Task: estimate the ωB97M-V//ωB97X-D3(BJ) result for the gas-phase dissociative ionization e⁻ + GeOCl → GeO⁺ + Cl + 2 e⁻ (remark: not checked against measurements).
Answer: 0 K thermochemical limit for the reaction 12.08 eV

Q: What does B2GP-PLYP-D3(BJ)//ωB97X-D3(BJ) give for the gas-phase dissociative ionization e⁻ + AlH3(thf) → AlH2(thf) + H⁺ + 2 e⁻ (thf: tetrahydrofuran) (remark: not checked against measurements)?
A: The 0 K thermochemical limit for the reaction is 17.21 eV.